First-principles data

## polar o-Hf₀.₇₅Zr₀.₂₅O₂ with 6.25% of the cations replaced by Si, σ = 0, single SQS configuration, Hf₂₃Zr₇Si₂O₆₄
r2SCAN results
remark: not checked against measurements; uncertain, as one strain is very soft
BH: 170 GPa
Hill average of the shear modulus, μH: 78 GPa

## initially bare monoclinic WO₃ (001) surface after exchanging 3.7 O nm⁻² for 2 Br apiece, 1.08 nm^2 surface supercell
HSE06//r2SCAN+rVV10 results
valence band edge of the top half of the slab, referenced to the vacuum level: -7.68 eV
lowest empty level of the top half of the slab, measured from vacuum: -6.10 eV

## zinc blende GaAs (No. 216), substitutional N impurity at the As site adjacent to a substitutional Si impurity at the Ga site, charge 0, spin 1/2, about Cs symmetry, nucleus: Ga with 4 As at 2.45 to 2.48 Å, 7.59 Å from the atom with the most spin, mean of 2 alike
DD-PBE0 on HSE06 geometries results
remark: this charge is never the stable one; probably depends on the cell's size
atomic spin population (Voronoi partitioning): 0.017 electrons

## isolated Hf adatom on Rh(111) at an A step (square microfacet)
transition-state theory on RPBE with PBEsol's prefactor results
remark: the same calculation in r2SCAN+rVV10 missed its lab check on barriers
Γ_hop per path on the terrace at 25 °C: 2e+07 s⁻¹
Γ_hop per path on the terrace at 100 °C: 2e+08 s⁻¹
Γ_hop per path on the terrace at 250 °C: 2.8e+09 s⁻¹
Γ_hop per path on the terrace at 400 °C: 1.2e+10 s⁻¹

## cubic Cu (No. 225), Au solute atom at the (111) surface, unreconstructed (557) slab with close-packed, square-faceted steps and 12.4 Å terraces, Au embedded in the outermost layer on step-foot Cu sites at 7.6 Å intervals along the step
PBEsol results
remark: converged only to about 0.04 eV
work function change relative to the clean surface: 0.05 eV

## amorphous ternary oxide containing gallium and zinc in a mole ratio of 1 to 5, O atom (neighbours Zn at 1.95 Å (which has 5 O), Zn at 1.98 Å (4 O), Zn at 1.99 Å (4 O), Zn at 2.02 Å (4 O)), melt-quench model no. 3, without defects, 1 eV smearing, energy calibration from the experimental ZnO peak position
LAK with a full core hole on r2SCAN geometries results
remark: such values missed their lab check; a learned potential made the glass
energy position of peak 5 of 5 in the O K-edge X-ray absorption near-edge structure: 546.8 eV

## amorphous In-Ga-Zn oxide (In:Ga:Zn = 1:4:1), O atom (bonded to 1 In and 2 Ga; 3.34 Å from the defect) at interstitial H (charge -1; as a hydroxyl; nearest metals Ga at 2.5 Å, In at 2.7 Å, In at 2.8 Å, In at 3.2 Å and Ga at 3.2 Å)
LAK on r2SCAN geometries results
remark: such values missed their lab check; a learned potential made the glass; metals trap two of the electrons, and in HSE06 such forms are almost never as stable as charge +1; the sign means little, as η is near 1
NQCC C_Q for ¹⁷O: 4.70 MHz

## HfO₂ (polar orthorhombic Pca2₁) doped with Na on 6.25% of the cation sublattice and charge-balanced by vacancies on 4.69% of O sites, stress-free, one Hf₃₀Na₂O₆₁ SQS, homogeneous ferroelectric reversal, oxygen shifting across the cation planes via the Pbcm phase
PBEsol results
remark: the same calculation in r2SCAN+rVV10 missed its lab check; real films switch at far lower fields
theoretical intrinsic coercivity from the steepest slope of the polarization-reversal path, forward: 22.7 MV/cm
Ec (intrinsic, max. path slope, backward): 19.4 MV/cm

## Co (Fm-3m), solute Cu on the (111) surface, unreconstructed, with the B step (close-packed, with a triangular microfacet), on the vicinal (332) surface with terraces 11.3 Å wide, one Cu per 7.3 Å of step, with Cu in place of a top-layer Co atom in the terrace's middle
r2SCAN+rVV10 on rescaled PBEsol geometries results
magnetic moment on the Cu atom: 0.0 Bohr magnetons

## wurtzite AlN, substitutional Ag impurity at the Al site, charge -1, spin 1/2, about C3v symmetry, nucleus: Ag with 4 N at 2.14 to 2.18 Å, part of the defect, 2.14 Å from the atom with the most spin
HSE06 results
remark: transition-metal guests' couplings missed their lab check; the orbital term is left out, and may be large
(A∥ − A_iso)/2 for ¹⁰⁷Ag: -28.4 MHz

## β-Si₃N₄, Si-on-N antisite defect adjacent to a H interstitial defect, N site with 3 Si ligands, mean bond length 1.74 Å, net spin moment 1 μB when the charge is -1 and 0 μB when it is -2, metastable geometry at charge -2
HSE06 results
remark: one charge is never the lowest (negative U); the pair isn't bound at some charges
E(−/2−) - E_VBM: 4.38 eV
E_CBM - E(−/2−): 1.38 eV

## orthorhombic Hf1 O2 (No. 29), substitutional C impurity at the O site adjacent to a substitutional Zr impurity at the Hf site, charge +1, spin 1/2, on the O site with 4 Hf at a mean 2.18 Å, about C1 symmetry, nucleus: O with 2 Hf at 2.03 to 2.08 Å and 1 Zr at 2.24 Å, 2.56 Å from the atom with the most spin
PBEsol on HSE06 geometries results
remark: the electron may be partly the host's own
¹⁷O isotropic hyperfine coupling constant: -16.1 MHz
¹⁷O dipolar hyperfine coupling T (A∥ = a_iso + 2T): -6.66 MHz
¹⁷O quadrupole coupling constant: 1.62 MHz
atomic spin population (Voronoi partitioning): 0.046 electrons

## substitutional Ti on the Co site at the coincidence-site-lattice interface between Si-terminated CoSi₂(111) and bilayer graphene, one solute per 1.10 nm² of interface, 3:7 surface-cell match, rotation angle 10.9°, graphene under 0.1% and 0.1% in-plane strain
r2SCAN+rVV10 results
remark: not checked against measurements; an idealized interface, with no sites tried inside the graphene; a lower, rearranged form isn't counted
segregation energy from its most stable form, off the lattice sites beside an empty Co site, in bulk CoSi2 (negative if bound) (most stable site): -0.25 eV

## one carbon atom on free-standing monolayer hexagonal BN with a Stone–Wales defect, final site on arrival from beneath the relaxed defect, whose faces are inequivalent and one called upper
r2SCAN+rVV10 results
remark: bonds of the sheet break open; the atom heals the defect
total m_spin: 2 Bohr magnetons

## 2H-phase MoTe₂ (P63/mmc) with 1.56% As-for-Te substitution (dopant concentration 4.1×10²⁰ cm⁻³), layered bulk, neutral dopants in a periodic supercell, undoped r2SCAN+rVV10 lattice parameters, without SOC
LAK on r2SCAN+rVV10 geometries results
remark: the same calculation in HSE06 missed its lab check
rigid-band optical mass of the undoped host at the same hole density: 1.14 mₑ
unscreened plasma energy of the undoped host in the rigid-band approximation at the same hole concentration: 0.700 eV

## outdiffusion of hydrogen at the NiAl(100) surface with Al termination, 10.6 hydrogen adatoms per square nanometer (7 per cell), all left on the surface but the most weakly bound, which reaches its best buried site no deeper than 2.15 Å from its best site 2.15 to 4.3 Å down
rev-vdW-DF2 results
remark: not checked against measurements
overall ΔE‡ (no ZPE correction): 0.53 eV
ΔE_ZPE (transition state minus initial state): 0 eV
ν0(300 °C): 8.1e+12 s⁻¹

## wurtzite GaN (No. 186), substitutional Mn impurity at the Ga site adjacent to a substitutional P impurity at the N site, most stable geometry for each charge state
DD-r2SCAN results
remark: not checked against measurements
minimum eigenvalue of the elastic dipole tensor P(q = +2), electron chemical potential at the VBM (positive for a defect that expands the host): 11.2 eV
second-largest principal value of the elastic dipole tensor Pij at q = +2 with the Fermi level at the valence band edge (positive sign for expansion): 19.2 eV
largest principal elastic dipole component, q = +2, Fermi level referenced to and set at the VBM (positive sign for lattice dilation): 19.2 eV

## tetragonal N3 Ta4 (No. 139), C interstitial defect, lowest-energy site, C coordinated by 6 Ta
r2SCAN results
q_Bader(C): -1.86 e
Bader atomic volume of carbon: 11.0 Å3

## B1 PbS, substitutional K impurity at the Pb site, atoms exchanged with reservoirs of the pure elements
HSE06 results
remark: not checked against measurements
defect formation enthalpy with the Fermi energy at midgap: -1.30 eV
favoured charge state with the Fermi energy at the middle of the band gap: -1 e
formation energy at the VBM for charge state -1: -0.90 eV

## MoBr adsorbed on O-precovered (8.9 nm⁻²) Si-terminated Mo₃Si(110), cell cross-section 1.35 nm^2
optB88-vdW//rev-vdW-DF2 results
remark: the same calculation in rev-vdW-DF2 missed its lab check on clean surfaces; the surface itself rearranges; the layer rearranges into a lower form than its reference
formation energy (reference species: Mo(s), HBr(g), H₂(g)): -0.88 eV
change in adsorption energy relative to the clean surface (positive = weaker binding): 0.10 eV

## O vacancy next to 2 substitutional N on 2 neighboring O sites, near the interface of amorphous SiO₂ on amorphous InGaZnO₄, 0.3 Å into the a-SiO₂ from interface 1
r2SCAN results
remark: one site in one model; one charge is only metastable; the same calculation in HSE06 missed its lab check
Et − Ev (-1/-2), a-InGaZnO₄: 1.71 eV

## zinc blende Ge₀.₅Si₀.₅ (No. 216), substitutional vanadium impurity at the Si site
r2SCAN results
vanadium Bader net charge at a total defect charge of -1: 1.00 e

## reaction Ru(Me-amd)2(CO)2* → Ru(Me-amd)2(CO)* + CO* on Al/Ru-terminated RuAl(110), Me-amd: N,N'-dimethylacetamidinate
harmonic transition-state theory on RPBE//rev-vdW-DF2 results
remark: the barrier may be too low, as DFT didn't follow the whole path
decadic logarithm of the forward rate coefficient in s⁻¹ at 200 °C: 12.5
decadic logarithm of the forward rate coefficient in s⁻¹ at 300 °C: 12.7
decadic logarithm of the forward rate coefficient in s⁻¹ at 400 °C: 12.8
log10 of the backward rate constant in site⁻¹ s⁻¹ at 300 °C and unit coverages: 5.3
common logarithm of the reaction probability per molecule striking the surface from the gas at 300 °C: -7.3

## glassy As₂Se₃, reaction Se-Se + HF → Se-F + H-Se of one molecule with one Se-Se bond, at one typical 2.33 Å bond, attacked Se bonded to 1 Se and 1 As, leaving Se bonded to 1 Se and 1 As at 103° to the bond
PBE0-D3(BJ) on r2SCAN+rVV10 geometries results
remark: the same calculation in r2SCAN+rVV10 missed its lab check on reaction energies; a learned potential made the glass
ΔrE relative to the infinitely separated molecule and glass, negative if exoergic: 1.60 eV

## hexagonal Si3 Ti5 (No. 193), substitutional La impurity at the Si site, rich limits from the elemental reference phases or the onset of spontaneous vacancy formation, neglecting secondary compound phases
optB86b-vdW on r2SCAN geometries results
remark: not checked against measurements
solution energy of La under Ti-rich conditions, relative to bulk La: 3.12 eV
solution energy of La under Si-rich conditions, relative to bulk La: 5.19 eV

## HfO₂ (polar orthorhombic Pca2₁) doped with Mg on 6.25% of the cation sublattice and charge-balanced by vacancies on 3.12% of O sites, (111)-oriented film, ε = -2% (biaxial), one Hf₃₀Mg₂O₆₂ special quasirandom structure, monodomain, x1 along the long cell axis, x3 along P referenced to fluorite
r2SCAN+rVV10 results
remark: not checked against measurements
elastic stiffness constant C44: 85 GPa
elastic stiffness constant C55: 90 GPa
elastic stiffness constant C66: 114 GPa

## amorphous phase of In-Ga-Zn-O with 1:3:6 cation stoichiometry, Zn atom (neighbours O at 1.86, 1.92, 1.98 and 1.99 Å; nearest metal Zn at 2.98 Å; 2.44 Å from the defect) at interstitial H (charge +1; as a hydroxyl; nearest metals Zn at 2.4 Å, Zn at 2.4 Å, Zn at 2.5 Å, Ga at 2.6 Å and Zn at 2.6 Å)
r2SCAN ΔSCF results
remark: not checked against measurements; a learned potential made the glass; without the cell's charged background, about 0.2 eV higher per unit of positive charge
Zn 2p core-level binding energy shift relative to the Zn average in the defect-free film: -0.27 eV

## GaN, layered hexagonal, buckling suppressed by constraint, cation-site dopants Mg (25%) and Ge (25%), σ = 0, single SQS configuration, Ga₂₄Mg₁₂Ge₁₂N₄₈
r2SCAN+rVV10 results
CN_eff(Ga): 3.8
average first-shell bond length of Ga: 1.967 Å
CN_eff(Mg): 4.5
average first-shell bond length of Mg: 2.096 Å
CN_eff(Ge): 3.9
average first-shell bond length of Ge: 1.904 Å

## hexagonal Ti (No. 194), freestanding (0001) thin film (t = 5.1 nm), 22-layer slab
RPBE on rescaled r2SCAN geometries results
remark: functionals differ widely on its moments
maximum atomic magnetic moment: 0.71 Bohr magnetons
algebraically smallest magnetic moment on any atom (largest moment defined as positive): -0.71 Bohr magnetons
net magnetic moment per 22-atom cell (sum of atomic moments): 0.00 Bohr magnetons

## CoSi₂(110) slab with one S atom substituted at the Si site 3.8 Å below its Co/Si-terminated surface
rev-vdW-DF2 results
signed vertical distance of S above the clean slab's top atoms: -3.85 Å
S offset from the lattice site: 0.07 Å
r(S–nearest Co): 2.18 Å
Bader net atomic charge Q(S): -0.55 e
maximum host-atom displacement: 0.14 Å

## transition state no. 3 for the NH₃-aided aqueous hydrolysis of the Ge-Si bond in the SiGe cluster model Ge(SiH₃)₂(OH)-SiH₃, 3 further explicit waters, etchant at 1 mol/L, associative path; at this point: H transfer
ωB97M-V/SMD//B3LYP-D4 results
partial charge on the central Ge from IAO population analysis: 0.81 e
partial charge on the leaving silicon from intrinsic atomic orbital analysis: -0.02 e

## product complex of the gas-phase protolysis Rh(EtCp)(CO)2 + PH3 → Rh(PH2)(CO)2 + EtCpH, singlet; EtCpH: 1-ethylcyclopentadiene
ωB97M-V//ωB97X-D3(BJ) results
remark: not checked against measurements
enthalpy relative to the separated reactants at 298 K: 42.3 kJ mol⁻¹